First-principles data

1. HfO$_2$($\bar{1}$11) (monoclinic, hydroxylated, 2.3 terminal OH + 2.3 bridging OH + 2.3 H$_2$O per nm²), C atom (bonded to O and 2 C; one of 2 alike) of intact adsorbed acetylacetone (enol), 0.76 nm⁻² coverage: r2SCAN on r2SCAN+rVV10 geometries (remark: at best metastable, as a reacted form is lower; less sure, as electrons probably drifted into a level that the hole pulls down) Bader charge of C with the core hole (hole charge included) -0.31 e, gain in QTAIM electron population of the adsorbate due to the core hole (exaggerates the charge transfer) 0.31
2. Mo(110) (clean surface), C atom (in C8H20N2Si; bonded to 2 H, N and C; C-N 1.46 Å, C-C 1.52 Å; one of 2 alike) of reacted SiH2(NEt2)2 (split into C8H21N2Si (on Mo) and H (on Mo)), 0.65 nm⁻² coverage: r2SCAN on r2SCAN+rVV10 geometries (remark: other products may be lower) initial-state Bader charge of C (no core hole) 0.44 e, Bader charge of C with the core hole (hole charge included) -0.73 e, gain in QTAIM electron population of the adsorbate due to the core hole (exaggerates the charge transfer) 0.46, full span of initial-state C 1s XPS shifts within the set of like atoms (highest − lowest) 0.26 eV